Relaxed structures from a DFT study of B on N's site in BN (F-43m)

They can include metastable forms, forms that only their symmetry keeps from distorting, and reference structures, such as a clean host or a free molecule. Many lattices were held, and may come from another functional. Learned potentials proposed many of the starting structures, and made any amorphous part.

A supercell with the defect (49 B and 47 N atoms, charge +4), relaxed in r2SCAN:
96
Lattice="7.2196 -3.6098 3.6098 7.2196 -1.8049 -5.4147 0 9.0245 -1.8049" pbc="T T T"
B 7.296 7.135 -7.142
N 6.322 6.314 -6.317
B 7.218 1.811 -5.411
B 9.002 3.607 -5.421
B 7.214 5.402 -5.403
B 5.417 7.214 -5.404
N 8.122 -0.91 -4.52
N 6.317 0.905 -4.508
N 9.928 0.905 -4.518
N 8.119 2.709 -4.521
N 6.307 4.513 -4.508
N 9.925 4.506 -4.517
N 4.513 6.316 -4.516
B 9.011 -1.797 -3.59
B 7.223 0.004 -3.603
B 10.826 0.021 -3.612
B 5.409 1.811 -3.597
B 9.024 1.813 -3.619
B 12.646 1.782 -3.594
B 7.212 3.613 -3.611
B 10.825 3.609 -3.599
B 5.401 5.416 -3.628
B 8.994 5.426 -3.585
B 3.614 7.21 -3.63
B 10.651 -3.514 -3.503
N 11.761 -2.76 -2.755
N 8.119 -2.707 -2.703
N 6.321 -0.901 -2.71
N 9.926 -0.903 -2.707
N 13.533 -0.898 -2.708
N 4.513 0.902 -2.705
N 8.122 0.908 -2.718
N 11.73 0.907 -2.71
N 6.309 2.714 -2.71
N 9.928 2.715 -2.715
N 4.504 4.524 -2.697
N 8.115 4.517 -2.702
N 2.72 6.31 -2.695
N 6.308 6.313 -2.703
B 3.429 5.233 -1.984
B 7.23 -1.79 -1.829
B 5.428 0.019 -1.832
B 9.018 0.022 -1.82
B 12.626 0.015 -1.802
B 3.613 1.798 -1.801
B 7.221 1.82 -1.826
B 10.826 1.813 -1.816
B 1.79 3.585 -1.827
B 5.403 3.593 -1.804
B 9.027 3.614 -1.809
B 7.225 5.413 -1.802
B 1.799 7.196 -1.795
B 12.631 -3.612 -1.685
B 10.742 -1.727 -1.726
N 11.731 -4.514 -0.89
N 9.924 -2.704 -0.902
N 4.511 -0.913 -0.899
N 8.117 -0.898 -0.905
N 11.722 -0.906 -0.908
N 2.717 0.893 -0.897
N 6.319 0.903 -0.908
N 9.922 0.904 -0.912
N 0.91 2.704 -0.904
N 4.514 2.705 -0.905
N 8.123 2.711 -0.907
N 2.717 4.523 -0.909
N 6.309 4.515 -0.903
N 9.931 4.507 -0.896
N 0.9 6.31 -0.902
B 5.514 -1.706 -0.177
B 7.286 0.077 -0.091
B 10.825 -3.609 0.02
B 9.024 -1.801 0.006
B 3.615 0.007 0.001
B 10.804 -0.015 -0.02
B 1.824 1.798 0.003
B 5.417 1.817 -0.007
B 9.007 1.796 -0.038
B 3.612 3.591 -0.01
B 7.237 3.584 0.011
B 5.508 5.242 0.096
N 8.135 -2.713 0.905
N 6.267 -0.956 0.935
N 2.714 -0.915 0.899
N 9.924 -0.907 0.899
N 4.513 0.913 0.901
N 8.111 0.892 0.892
N 6.32 2.705 0.901
N 4.506 4.516 0.894
N 8.129 4.502 0.91
B 5.288 -1.943 1.68
B 9.046 -3.622 1.814
B 7.333 -1.814 1.807
B 5.409 0.115 1.804
B 7.215 1.811 1.802
N 6.279 -2.684 2.668

A supercell with the defect (49 B and 47 N atoms, charge +4), relaxed in HSE06:
96
Lattice="7.2196 -3.6098 3.6098 7.2196 -1.8049 -5.4147 0 9.0245 -1.8049" pbc="T T T"
B 7.294 7.137 -7.144
N 6.321 6.315 -6.317
B 7.219 1.811 -5.41
B 9.002 3.608 -5.421
B 7.214 5.402 -5.404
B 5.417 7.214 -5.404
N 8.122 -0.909 -4.519
N 6.317 0.905 -4.507
N 9.928 0.905 -4.518
N 8.119 2.709 -4.52
N 6.308 4.513 -4.509
N 9.924 4.506 -4.516
N 4.513 6.316 -4.516
B 9.011 -1.797 -3.591
B 7.223 0.004 -3.603
B 10.826 0.02 -3.612
B 5.409 1.811 -3.597
B 9.024 1.812 -3.618
B 12.644 1.783 -3.595
B 7.212 3.612 -3.611
B 10.825 3.608 -3.598
B 5.401 5.416 -3.628
B 8.995 5.425 -3.587
B 3.614 7.21 -3.63
B 10.65 -3.511 -3.501
N 11.762 -2.76 -2.756
N 8.12 -2.707 -2.704
N 6.32 -0.901 -2.71
N 9.926 -0.903 -2.708
N 13.534 -0.898 -2.707
N 4.512 0.903 -2.706
N 8.122 0.907 -2.717
N 11.73 0.906 -2.71
N 6.31 2.714 -2.71
N 9.928 2.714 -2.715
N 4.505 4.522 -2.699
N 8.115 4.517 -2.702
N 2.718 6.31 -2.697
N 6.309 6.313 -2.704
B 3.426 5.23 -1.987
B 7.23 -1.792 -1.829
B 5.426 0.018 -1.831
B 9.018 0.021 -1.819
B 12.626 0.015 -1.802
B 3.613 1.798 -1.802
B 7.221 1.818 -1.825
B 10.826 1.812 -1.816
B 1.79 3.586 -1.826
B 5.404 3.593 -1.804
B 9.026 3.613 -1.809
B 7.225 5.412 -1.802
B 1.798 7.197 -1.796
B 12.631 -3.612 -1.685
B 10.745 -1.728 -1.728
N 11.73 -4.514 -0.89
N 9.924 -2.704 -0.902
N 4.511 -0.912 -0.9
N 8.118 -0.899 -0.905
N 11.723 -0.906 -0.908
N 2.717 0.894 -0.897
N 6.319 0.903 -0.908
N 9.922 0.903 -0.912
N 0.91 2.704 -0.903
N 4.513 2.705 -0.905
N 8.123 2.71 -0.907
N 2.716 4.521 -0.909
N 6.31 4.514 -0.904
N 9.93 4.507 -0.897
N 0.9 6.311 -0.903
B 5.517 -1.703 -0.178
B 7.286 0.075 -0.089
B 10.825 -3.609 0.019
B 9.024 -1.801 0.005
B 3.615 0.008 0
B 10.805 -0.015 -0.02
B 1.823 1.798 0.003
B 5.417 1.817 -0.007
B 9.007 1.796 -0.037
B 3.611 3.591 -0.01
B 7.236 3.584 0.01
B 5.511 5.241 0.099
N 8.135 -2.714 0.904
N 6.267 -0.956 0.935
N 2.713 -0.914 0.899
N 9.924 -0.907 0.899
N 4.512 0.913 0.9
N 8.112 0.892 0.893
N 6.32 2.705 0.901
N 4.506 4.516 0.895
N 8.128 4.503 0.91
B 5.299 -1.932 1.691
B 9.046 -3.621 1.813
B 7.332 -1.814 1.806
B 5.409 0.115 1.804
B 7.215 1.812 1.802
N 6.278 -2.683 2.667

A supercell with the defect (49 B and 47 N atoms, charge +4), relaxed in PBEsol:
96
Lattice="7.2196 -3.6098 3.6098 7.2196 -1.8049 -5.4147 0 9.0245 -1.8049" pbc="T T T"
B 7.287 7.143 -7.151
B 7.219 1.811 -5.41
B 9.001 3.607 -5.421
B 7.214 5.403 -5.405
B 5.416 7.213 -5.404
N 8.12 -0.909 -4.521
N 6.318 0.906 -4.506
N 9.927 0.904 -4.518
N 8.119 2.709 -4.519
N 6.308 4.513 -4.51
N 9.924 4.503 -4.517
N 4.512 6.315 -4.516
N 8.119 6.317 -4.511
B 9.01 -1.798 -3.593
B 7.223 0.003 -3.602
B 10.824 0.019 -3.612
B 5.409 1.81 -3.597
B 9.023 1.811 -3.617
B 12.644 1.783 -3.595
B 7.212 3.612 -3.611
B 10.824 3.607 -3.598
B 5.401 5.415 -3.629
B 8.995 5.424 -3.588
B 3.612 7.21 -3.631
B 10.652 -3.517 -3.509
N 11.761 -2.756 -2.752
N 6.32 -0.903 -2.71
N 9.926 -0.904 -2.71
N 13.535 -0.897 -2.706
N 4.511 0.902 -2.706
N 8.122 0.906 -2.716
N 11.729 0.906 -2.71
N 6.31 2.713 -2.709
N 9.927 2.713 -2.714
N 13.538 2.705 -2.709
N 4.507 4.523 -2.698
N 8.115 4.515 -2.703
N 11.729 4.509 -2.695
N 2.718 6.313 -2.697
N 6.309 6.31 -2.704
B 3.433 5.238 -1.981
B 7.23 -1.792 -1.829
B 5.426 0.017 -1.831
B 9.018 0.018 -1.818
B 12.626 0.014 -1.802
B 3.612 1.798 -1.802
B 7.22 1.816 -1.823
B 10.825 1.811 -1.815
B 1.792 3.588 -1.826
B 5.404 3.592 -1.806
B 9.026 3.612 -1.809
B 7.226 5.412 -1.803
B 1.796 7.198 -1.798
B 12.632 -3.611 -1.685
B 10.751 -1.736 -1.735
N 9.926 -2.707 -0.904
N 4.507 -0.912 -0.9
N 8.117 -0.902 -0.905
N 11.725 -0.907 -0.908
N 2.716 0.894 -0.898
N 6.317 0.901 -0.907
N 9.922 0.902 -0.911
N 0.912 2.706 -0.902
N 4.512 2.705 -0.905
N 8.122 2.71 -0.907
N 2.717 4.523 -0.906
N 6.309 4.514 -0.907
N 9.929 4.506 -0.898
N 0.899 6.312 -0.903
B 5.509 -1.71 -0.175
B 7.278 0.067 -0.082
B 10.824 -3.61 0.018
B 9.025 -1.801 0.003
B 3.613 0.009 -0.001
B 10.805 -0.015 -0.02
B 1.823 1.798 0.003
B 5.416 1.816 -0.008
B 9.007 1.794 -0.035
B 3.61 3.59 -0.009
B 7.235 3.584 0.009
B 5.505 5.242 0.094
N 8.136 -2.714 0.902
N 6.273 -0.95 0.933
N 2.712 -0.913 0.894
N 9.925 -0.907 0.899
N 4.511 0.914 0.899
N 8.112 0.892 0.895
N 6.319 2.706 0.9
N 4.503 4.516 0.894
N 8.126 4.504 0.907
B 5.293 -1.937 1.683
B 9.045 -3.621 1.812
B 7.334 -1.812 1.806
B 5.409 0.116 1.804
B 7.215 1.812 1.802
N 6.282 -2.684 2.671

A supercell with the defect (49 B and 47 N atoms, charge +4), relaxed in RPBE:
96
Lattice="7.2196 -3.6098 3.6098 7.2196 -1.8049 -5.4147 0 9.0245 -1.8049" pbc="T T T"
B 7.288 7.14 -7.15
N 6.319 6.315 -6.319
B 7.219 1.811 -5.41
B 9.002 3.607 -5.421
B 7.214 5.403 -5.405
B 5.416 7.214 -5.405
N 8.121 -0.909 -4.521
N 6.318 0.906 -4.507
N 9.927 0.905 -4.518
N 8.119 2.709 -4.52
N 6.308 4.513 -4.509
N 9.925 4.503 -4.518
N 4.512 6.315 -4.516
N 8.119 6.316 -4.51
B 9.01 -1.798 -3.592
B 7.223 0.003 -3.603
B 10.825 0.019 -3.612
B 5.409 1.81 -3.597
B 9.023 1.812 -3.617
B 12.644 1.784 -3.595
B 7.212 3.612 -3.611
B 10.825 3.608 -3.598
B 5.401 5.415 -3.629
B 8.996 5.425 -3.588
B 3.612 7.21 -3.63
B 10.654 -3.519 -3.51
N 11.761 -2.756 -2.752
N 6.319 -0.903 -2.71
N 9.926 -0.904 -2.71
N 13.535 -0.897 -2.706
N 4.512 0.901 -2.705
N 8.122 0.906 -2.717
N 11.729 0.906 -2.71
N 6.31 2.713 -2.709
N 9.927 2.713 -2.714
N 4.508 4.524 -2.697
N 8.115 4.515 -2.703
N 11.729 4.509 -2.696
N 2.719 6.313 -2.696
N 6.308 6.31 -2.703
B 3.433 5.237 -1.981
B 7.229 -1.792 -1.828
B 5.426 0.017 -1.831
B 9.018 0.019 -1.819
B 12.626 0.014 -1.802
B 3.612 1.798 -1.802
B 7.22 1.817 -1.824
B 10.826 1.812 -1.816
B 1.792 3.588 -1.826
B 5.404 3.592 -1.805
B 9.026 3.612 -1.809
B 7.226 5.412 -1.803
B 1.796 7.198 -1.798
B 12.632 -3.611 -1.687
B 10.748 -1.734 -1.733
N 9.925 -2.707 -0.903
N 4.507 -0.913 -0.899
N 8.117 -0.902 -0.905
N 11.725 -0.907 -0.908
N 2.716 0.894 -0.898
N 6.317 0.901 -0.907
N 9.922 0.902 -0.911
N 0.912 2.706 -0.902
N 4.513 2.705 -0.905
N 8.122 2.71 -0.907
N 2.718 4.524 -0.906
N 6.308 4.515 -0.907
N 9.93 4.507 -0.898
N 0.899 6.312 -0.903
B 5.508 -1.712 -0.173
B 7.279 0.068 -0.084
B 10.825 -3.61 0.018
B 9.025 -1.801 0.004
B 3.614 0.008 -0.001
B 10.805 -0.015 -0.02
B 1.823 1.798 0.003
B 5.416 1.816 -0.008
B 9.007 1.794 -0.035
B 3.61 3.591 -0.009
B 7.235 3.585 0.01
B 5.504 5.245 0.092
N 8.135 -2.714 0.903
N 2.713 -0.914 0.894
N 6.273 -0.95 0.934
N 9.925 -0.907 0.899
N 4.511 0.913 0.899
N 8.111 0.892 0.895
N 6.319 2.706 0.9
N 4.503 4.517 0.893
N 8.126 4.503 0.907
B 5.285 -1.945 1.675
B 9.045 -3.621 1.812
B 7.332 -1.812 1.807
B 5.409 0.114 1.805
B 7.215 1.812 1.802
N 6.283 -2.684 2.671
